•N≡Si2Ga dangling bond with an added F, near the interface of Si₃N₄ on polar-face GaN, GaN(0001)/a-Si₃N₄, Ga face, interface 1, distance 1.3 Å into a-Si₃N₄; HSE06 (remark: one site in one model; shallow levels aren't counted; a lower structure may be missing; the passivant also bonds to other atoms; the passivant doesn't stay bonded at the defect; the defect moves or rebonds away from this site); stable defect charge at E_F − E_V = 0, with E_V that of GaN 0.00 e; lowest-energy charge state with the Fermi level at the GaN CBM -2 e
ruthenium (P63/mmc, hexagonal), F-H complex (off-center substitutional F at the Ru site, interstitial H), 96-site cell, pair separation 2.05 Å, no common host neighbours, F with 3 and H with 3 Ru neighbours; r2SCAN; excess relaxation volume of the pair over the two separated defects combined -0.2 Å^3; maximum displacement d_max of the host atoms 0.07 Å; F Bader charge -0.68 e; closest F-Ru contact 2.13 Å; off-centre shift of fluorine relative to its lattice site 0.78 Å; H Bader charge -0.16 e
θ-alumina (#12), vacancy–N complex (VO–NO), charge 0, spin 1/2, on the O site with 3 Al at a mean 1.83 Å and the O site with 4 Al at a mean 1.93 Å, about Cs symmetry, nucleus: O with 3 Al at 1.75 to 1.88 Å, 1.75 Å from the atom with the most spin, mean of 2 alike; PBEsol on HSE06 geometries (remark: this charge is never the stable one); isotropic ¹⁷O hyperfine constant A_iso -31.6 MHz; ¹⁷O anisotropic HFCC A_aniso (A∥ = A_iso + 2A_aniso) -6.09 MHz; ¹⁷O NQCC 3.79 MHz; net spin within the atom's Voronoi cell 0.041 electrons
[Cu(C₅H₁₀NO₂S)(H₂O)₂]⁰(aq), distorted tetrahedral, singlet, ligand bound by 1 amine N and 1 thioether S; ligand, in any protonation state: L-methioninate; ωB97M-V/SMD//B3LYP-D4 with no outer waters; Cu–ligand Wiberg bond order (amine N donor) 0.14; Wiberg bond order from Cu to the ligand's thioether S 0.25; lowest Cu–H2O bond order (Wiberg) 0.07; maximum Cu–OH₂ Wiberg bond index 0.11
V_O near the a-HfO₂/1L-WSe₂ interface, distance to interface 1 = 6.3 Å, in a-HfO₂, Hf coordination number 3; HSE06+D3(BJ) (remark: one site in one model; one charge is only metastable; the glass itself may hold the carrier; a nearby site is lower; a lower state of another sort isn't counted; includes a wider rearrangement of the stack; not converged with the cell's size; a lower structure may be missing; this method missed its lab check); E_t − E_V (+2/+1, ML WSe₂) 2.25 eV; trap depth ε(+2/+1) below the monolayer WSe₂ CBM -0.50 eV; ε(+2/+1) − E_VBM, a-HfO₂ 4.59 eV; (+2/+1) charge transition level below the CBM of amorphous HfO₂ 0.97 eV; E_t − E_V (+2/0, ML WSe₂) 2.17 eV; trap depth ε(+2/0) below the monolayer WSe₂ CBM -0.42 eV
AlEt3 adsorbed on bare AlN(10-10), coverage 1.08 per nm², reacted: split into AlC4H10 (on Al and N) and C2H5 (on Al), 1 Al-C bond opened; RPBE-D3//r²SCAN+rVV10 (remark: not checked against measurements; counts from the monomer, though the vapour can be largely dimers; other products may be lower); E_ads for reactive adsorption from the gas phase (negative if exothermic) -3.66 eV
first intermediate in the aqueous oxidation of the Si-Ge bond of Si(OH)-Ge at a corner of a ten-atom cage cut from silicon and capped with H, as on a (111) face, with Si elsewhere (a cluster model of SiGe) by H2O2, 3 further explicit waters, etchant at 1 mol/L, multistep oxidation; at this point: adduct; B3LYP-D4/C-PCM; Si–Ge distance to the leaving group 2.579 Å
F⁻-induced Si–Ge bond scission in the SiGe model cluster Si(GeH₃)(OH)₂-GeH₃ in water, no additional explicit H2O molecules, 1 mol/L etchant, associative route; DLPNO-CCSD(T)/CBS//B3LYP-D4 plus ωB97M-V/SMD solvation (remark: this method missed its lab check; the change with temperature is unreliable; with so few waters the barrier may be far off; ωB97M-V's barriers for Ge and SiGe are far above those from measured etch rates); log10 of the Eyring rate constant per bond (s⁻¹) at 80 °C and 1 M etchant 9.5
CH₂CH* → C₂H₂* + H* on Al-precovered Al/Rh-terminated RhAl(110) (15.8 Al/nm²), 1.01 nm² surface supercell; RPBE//rev-vdW-DF2; transition-state destabilization relative to the clean surface, both energies referenced to the gas (positive = less stable) 0.39 eV
diamond(111), with one H on each top C atom, after replacing 18.3 H per nm² by Cl, reaction H(surface) + 1/2 Cl2(g) → Cl(surface) + 1/2 H2(g), surface unit cell of 0.88 nm²; r²SCAN+rVV10 (remark: this method missed its lab check on metals; a rebuilt layer, which a real surface needn't reach); avg. reaction energy, zero to current coverage 1.13 eV
HfSi2 (Cmcm), cleavage on the (110) plane, C49 structure, axes c < a < b, cut between atomic planes 0.70 Å apart, with Si outermost on both sides, reconstructed in a cell of 3.64 × 15.05 Å; r²SCAN+rVV10 on r²SCAN geometries (remark: not checked against measurements; r2SCAN probably overstates the clean faces' magnetism; may depend on the slab's thickness; the slab may have begun to change phase, so it may depend on the thickness); relaxed cleavage energy (sum over both faces, most stable structure found in r2SCAN) 4.12 J/m^2
zircon-type hafnium silicate, Au atom occupying a Hf lattice site (AuHf); r²SCAN with HSE06 band edges (remark: such peaks were too low in GaN); vertical emission energy for radiative electron capture by the -1 state 3.31 eV